Computed values

Calculations on interstitial fluorine just below the tungsten (110) surface (F coverage 10.5 atoms/nm² (6 per cell), most weakly bound atom at its most stable site 2.15–4.3 Å below the surface, the rest staying adsorbed) with rev-vdW-DF2 (remark: this method missed its lab check on pure metals) yield an energy relative to the F adatom of 6.12 eV.